DFT results

Within evGW@r²SCAN, PF3 (Ama2) is found to have an onset of the high-absorption region (α ≥ 10/μm) of 11.64 eV, a R at 589 nm of 2.021 %, an optical constant n at 589 nm of 1.331, an extinction coefficient at 589 nm of 0.000, an optical constant n at 193 nm of 1.378 and an extinction coefficient at 193 nm of 0.000. Within r²SCAN, tetragonal Cu₃AsS₄ (at 6 GPa) is found to have an onset of the high-absorption region (α ≥ 10/μm) of 0.956 eV, a R at 589 nm of 27.36 %, an optical constant n at 589 nm of 3.058, an extinction coefficient at 589 nm of 0.610, an optical constant n at 193 nm of 2.215 and an extinction coefficient at 193 nm of 1.449. Experiment gives Cu3AsS4 (enargite, Pmn21) at ambient pressure a refractive index of 3.081 (least principal value). Pb₂SnTiO₆ (P4/mmm) was studied in QSGW, where its onset of the high-absorption region (α ≥ 10/μm) equals 4.958 eV, its R at 589 nm equals 16.62 %, its optical constant n at 589 nm equals 2.377, its extinction coefficient at 589 nm equals 0.000, its optical constant n at 193 nm equals 2.690 and its extinction coefficient at 193 nm equals 1.228. ordered Si₁.₅Ge₀.₅C₃ (Cm) was studied in mTASK, where its onset of the high-absorption region (α ≥ 10/μm) equals 4.201 eV, its R at 589 nm equals 21.18 %, its optical constant n at 589 nm equals 2.705, its extinction coefficient at 589 nm equals 0.029, its optical constant n at 193 nm equals 3.420 and its extinction coefficient at 193 nm equals 0.953. CaMgGe (P-62m) (+1.6% uniaxial strain along [0001]) was studied in HSE, where its onset of the high-absorption region (α ≥ 10/μm) equals 1.701 eV, its R at 589 nm equals 59.43 %, its optical constant n at 589 nm equals 5.551, its extinction coefficient at 589 nm equals 3.438, its optical constant n at 193 nm equals 0.983 and its extinction coefficient at 193 nm equals 1.940. calcite-type AlBO₃ was studied in MGGAC, where its onset of the high-absorption region (α ≥ 10/μm) equals 8.608 eV, its R at 589 nm equals 6.549 %, its optical constant n at 589 nm equals 1.688, its extinction coefficient at 589 nm equals 0.000, its optical constant n at 193 nm equals 1.834 and its extinction coefficient at 193 nm equals 0.000. Within HSE, Mg2Hg3Se5 (I-4m2) is found to have an onset of the high-absorption region (α ≥ 10/μm) of 2.462 eV, a R at 589 nm of 23.36 %, an optical constant n at 589 nm of 2.794, an extinction coefficient at 589 nm of 0.434, an optical constant n at 193 nm of 2.586 and an extinction coefficient at 193 nm of 1.323. Within PBE0, NaGaTe₂ (P4̄m2) is found to have an onset of the high-absorption region (α ≥ 10/μm) of 3.542 eV, a R at 589 nm of 19.20 %, an optical constant n at 589 nm of 2.555, an extinction coefficient at 589 nm of 0.105, an optical constant n at 193 nm of 2.516 and an extinction coefficient at 193 nm of 1.629.